First-principles data

With r2SCAN+rVV10, we obtain for the (100) surface of BaFe2Se3 (space group Pm) (ending in Se over Ba, from the bulk band edges) an electron affinity of 4.28 eV.
Calculations on a (11-20)-oriented rhombohedral CdGaSbSe surface (space group R3m) (CdGaSbSe termination above CdGaSbSe, from the bulk band edges) with HSE06 yield an electron affinity of 4.18 eV.
With r2SCAN, we obtain for a (110)-oriented cubic antiperovskite Ca$_3$GeO surface (space group Pm-3m) (half a plane of Ca termination above CaGeO, from the bulk band edges) (remark: The ionisation energy lies outside the usual range, so it may be wrong) an electron affinity of 1.37 eV.
With HSE06, we obtain for a (021)-oriented monoclinic Mn$_2$Nb$_2$O$_7$ surface (space group C2/m) (O termination above O, from the bulk band edges) an electron affinity of 4.14 eV.
With HSE06, we obtain for a (001)-oriented orthorhombic MnVSbO$_6$ surface (space group Pbcn) (O termination above O and O, from the bulk band edges) an electron affinity of 4.74 eV.
Calculations on a (221)-oriented orthorhombic SrCa$_3$Te$_4$ surface (space group Cmmm) (SrCaTe$_2$ termination above Ca$_2$Te$_2$, from the bulk band edges) with r2SCAN+rVV10 yield an electron affinity of 2.72 eV.
With HSE06, we obtain for a (001)-oriented tetragonal Rb$_2$KScF$_6$ surface (space group I4/m) (KScF$_4$ termination above F, from the bulk band edges) an electron affinity of -0.29 eV.
With r2SCAN+rVV10, we obtain for a (10-1)-oriented monoclinic Na$_2$O$_2$·8H$_2$O surface (space group C2/c) (2 H termination above H, from the bulk band edges) an electron affinity of 0.67 eV.
Calculations on a (0001)-oriented trigonal Ba$_2$Mg$_{12}$Sn$_7$ surface (space group P-3) (BaMg$_6$Sn$_3$ termination above Sn, from the bulk band edges) with r2SCAN yield an electron affinity of 3.36 eV.
Calculations on the (011) surface of PbTiO3 (space group P21/m) (ending in Pb over O, from the bulk band edges) with r2SCAN yield an electron affinity of 2.40 eV.
With HSE06, we obtain for a (110)-oriented cubic Zn$_4$B$_6$O$_{13}$ surface (space group I-43m) (half a plane of B termination above 2 O, from the bulk band edges) an electron affinity of 3.27 eV.
Calculations on a (101)-oriented tetragonal BaCdSbF surface (space group P4/nmm) (Sb termination above CdF, from the bulk band edges) with r2SCAN+rVV10 yield an electron affinity of 3.74 eV.
With HSE06, we obtain for a (100)-oriented orthorhombic MgZnSe$_2$ surface (space group Pmn2$_1$) (MgZnSe$_2$ termination above MgZnSe$_2$, from the bulk band edges) an electron affinity of 3.55 eV.
Calculations on a (110)-oriented tetragonal Hg$_2$SnSiP$_4$ surface (space group I-4) (P termination above HgSn, from the bulk band edges) with HSE06 yield an electron affinity of 4.24 eV.
Calculations on a (101)-oriented trirutile-type Li$_2$TiF$_6$ surface (LiF termination above F, from the bulk band edges) with HSE06 yield an electron affinity of 3.69 eV.
With HSE06, we obtain for a (010)-oriented monoclinic Ca$_5$P$_8$ surface (space group C2/m) (Ca termination above Ca and 2 P, from the bulk band edges) an electron affinity of 2.04 eV.
Calculations on a (121)-oriented orthorhombic Sr$_3$MgGe$_2$ surface (space group Ibam) (Sr termination above Sr and SrMg, from the bulk band edges) with r2SCAN yield an electron affinity of 1.58 eV.
Calculations on a (001)-oriented orthorhombic PbSe surface (space group Cmcm) (half a plane of PbSe termination above PbSe, from the bulk band edges) with r2SCAN+rVV10 yield an electron affinity of 3.79 eV. Experiment gives PbSe (Fm-3m) an electron affinity of 4.2 eV.
With r2SCAN, we obtain for a (01-11)-oriented trigonal CaCu$_2$F$_9$ surface (space group P321) (F termination above F and F, from the bulk band edges) (remark: The work function lies outside the usual range, so it may be wrong; The electron affinity lies outside the usual range, so it may be wrong) an electron affinity of 9.17 eV.
Calculations on the (001) surface of SrMgGe (space group Pnma) (ending in Sr over Ge, from the bulk band edges) with HSE06 yield an electron affinity of 1.79 eV.
With HSE06, we obtain for the (010) surface plane of monoclinic Ag$_2$VO(P$_2$O$_7$) (space group P2$_1$/c) (O termination above Ag, from the bulk band edges) an electron affinity of 3.61 eV.
With HSE06, we obtain for a (10-11)-oriented trigonal Ba$_2$LaFe$_3$O$_9$ surface (space group P-3m1) (Ba termination above O, from the bulk band edges) an electron affinity of 4.59 eV.
Calculations on a (001)-oriented orthorhombic BaCrO$_4$ surface (space group Pnma) (O termination above O and Ba, from the bulk band edges) with r2SCAN yield an electron affinity of 4.41 eV.
Calculations on a (10-1)-oriented monoclinic Ba$_2$TiS$_4$ surface (space group P2$_1$/m) (Ba termination above S, from the bulk band edges) with HSE06 yield an electron affinity of 1.66 eV.